Calculated properties

Zr2Mo3Si4 (space group P21/c), (010) surface, 10.1 Å film
functional: AM05
remark: doubtful: it includes the strain energy of another functional's geometry
surface energy: 2.61 J/m2

RbZn4P3 (space group R-3m), neutral Zn-site vacancy (4-fold site), 32-atom supercell, elemental reference states
functional: DFT (PBEsol)
remark: doubtful
formation energy: 0.97 eV

K2NaSbO4(1 0 0) surface (space group I-4), 6.1 Å thick
functional: HISS+SOC
remark: doubtful: it includes the strain energy of another functional's geometry
surface energy: 0.31 J/m2

CsCl-type RhIn (space group Pm-3m), Si replacing In, doped with 6.25% silicon
functional: HSE06 hybrid DFT
density of states within about 0.4 eV of the Fermi level: 0.437 states/eV per atom